First-principles data

[hybrid DFT (HSE06)] cesium scandium sulfide CsScS₂ [R3m, rhombohedral], neutral V(S) defect (site 2 of 2), 28-atom cell (remark: doubtful: the moment doesn't fit the electron count, so bands are partly filled on this k-mesh): calculated widest gap near the Fermi level = 2.245 eV, calculated gap between filled and empty levels = 0.000 eV, net spin moment of the cell = 0.750 μB, largest spin moment on one atom = 0.064 μB
[rev-vdW-DF2] barium disilicide [Pnma, orthorhombic]: calculated widest gap near the Fermi level = 0.740 eV, calculated gap between filled and empty levels = 0.740 eV; vs measured: band gap 1.3 eV
[evGW0@r²SCAN] thallium aluminum molybdate [P3̄m1, trigonal], neutral V(O) defect (1-fold site), 36-atom cell (remark: doubtful): calculated widest gap near the Fermi level = 4.189 eV
[LDA+U] magnesium cadmium zinc oxide Mg₄CdZnO₆ [C2/m, monoclinic], neutral V(Mg) defect (site 1 of 2), 24-atom cell: calculated widest gap near the Fermi level = 2.663 eV, calculated gap between filled and empty levels = 0.000 eV
[DD-r²SCANH] AlSBr [C2/m], Cd substituting for Al, 1 in 12: calculated widest gap near the Fermi level = 3.349 eV, calculated gap between filled and empty levels = 2.264 eV, net spin moment of the cell = 1 μB, largest spin moment on one atom = 0.577 μB
[OFR2] Cs₂SbOF₅ [I4mm, tetragonal], K(Cs) defect, 1 in 8: calculated widest gap near the Fermi level = 3.438 eV, calculated gap between filled and empty levels = 3.438 eV
[RS-DDH] GeS2 [P42/nmc], Pt substituting for Ge, 1 in 8: calculated widest gap near the Fermi level = 0.558 eV, calculated gap between filled and empty levels = 0.000 eV; vs measured: undoped GeS2 (amorphous): optical gap 3.07 eV (298 K, Tauc gap)
[AM05] HfGeSi₂O₈ [Immm, orthorhombic]: calculated widest gap near the Fermi level = 2.641 eV, calculated gap between filled and empty levels = 2.641 eV
[DD-r²SCANH] magnesium hafnate [R3̄, rhombohedral], neutral V(Mg) defect, 70-atom cell (remark: doubtful: the run may have ended in a false, metastable or unconverged electronic or spin state): calculated widest gap near the Fermi level = 4.431 eV, calculated gap between filled and empty levels = 3.093 eV, largest spin moment on one atom = 0.475 μB
[DFT (LDA)] Ga₃Al₂N₂P₃ [Cm, monoclinic], As(N) defect (next to 2 Al and 2 Ga), 1 in 6: calculated widest gap near the Fermi level = 0.507 eV, calculated gap between filled and empty levels = 0.507 eV
[DFT (r2SCAN)] cadmium zinc tin oxide CdZn₃SnO₆ [R3m, rhombohedral], neutral V(O) defect (next to 4 Zn), 33-atom cell: calculated widest gap near the Fermi level = 0.261 eV, calculated gap between filled and empty levels = 0.000 eV
[hybrid DFT (HSE06)] ZrSHBr, neutral V(Zr) defect in a sheet, 48-atom cell: calculated widest gap near the Fermi level = 1.917 eV, calculated gap between filled and empty levels = 0.718 eV, net spin moment of the cell = 2 μB, largest spin moment on one atom = 0.168 μB
[hybrid DFT (HSE06)] magnesium mercury telluride MgHg₂Te₃ [P3m1, trigonal], Bi(Te) defect (site 3 of 6), 1 in 18: calculated widest gap near the Fermi level = 0.260 eV, calculated gap between filled and empty levels = 0.000 eV
[HSE06+D3(BJ)] InGa₃Te₃Se [P3m1, trigonal], Hg(Ga) defect (site 1 of 3), 1 in 12: calculated widest gap near the Fermi level = 0.675 eV, calculated gap between filled and empty levels = 0.000 eV
[hybrid DFT (HSE06)] Hf2ZrS3Se3 [R3]: calculated widest gap near the Fermi level = 1.377 eV, calculated gap between filled and empty levels = 1.377 eV
[BLYP] Cd5ZnTe6 [R3], As substituting for Te (site 4 of 4), 1 in 12: calculated widest gap near the Fermi level = 0.572 eV, calculated gap between filled and empty levels = 0.000 eV